Computed values

formula, case, functional, remark, decadic logarithm of the maximum rate coefficient in s⁻¹ at 300 °C in 100 Pa of N2
gas-phase reaction Ru(CH3)Cp(CO)2 → RuCp(CO)2 + CH3, -, a collision-limit estimate on ωB97M(2)//PBE0-D3(BJ) with Lindemann falloff, not checked against measurements, -3.8
gas-phase reaction MoO2Cl2 → MoOCl2 + O, -, a collision-limit estimate on ωB97M(2)//PBE0-D3(BJ) with Lindemann falloff, not checked against measurements, -37.9
gas-phase reaction Co(Me-amd)2 → Co(CH3NC(CH3)N)(Me-amd) + CH3, "Me-amd: N,N'-dimethylacetamidinate", a collision-limit estimate on ωB97M(2)//PBE0-D3(BJ) with Lindemann falloff, not checked against measurements; a ground state's spin is unsure, -7.5
gas-phase reaction MoO2Br2 → MoO2Br + Br, -, a collision-limit estimate on ωB97M(2)//PBE0-D3(BJ) with Lindemann falloff, not checked against measurements, -16.5
gas-phase reaction C2H4 → CH2CH + H, -, a collision-limit estimate on ωB97M-V//PBE0-D3(BJ) with Lindemann falloff, not checked against measurements, -26.8
gas-phase reaction Al(CH3)F2 → Al(CH3)F + F, -, a collision-limit estimate on PBE0-D3(BJ) with Lindemann falloff, not checked against measurements, -40.5
gas-phase reaction cyclo[C(CH(CH3)2)CH2CH2C(CH3)CHCH] → cyclo[C(CH3)CH2CH2C(CHCH3)CHCH] + CH3, -, a collision-limit estimate on ωB97M(2)//PBE0-D3(BJ) with Lindemann falloff, not checked against measurements, -7.1
gas-phase reaction Rh(CH2CHCHCH2)Cp → RhCp + CH2CHCHCH2, -, a collision-limit estimate on CCSD(T)//PBE0-D3(BJ) with Lindemann falloff, not checked against measurements; the products need a change of spin, -11.7